Computed values

r²SCAN predicts that N on Si's site with added H near the interface of nitrided SiO2 on Si(001) (Si side of interface 1, d = 7.6 Å) (remark: one site in one model; the passivant doesn't stay bonded at the defect; not checked against measurements) has a passivation energy relative to H₂ molecules (negative if exothermic) with the Fermi level at Si midgap of -0.62 eV.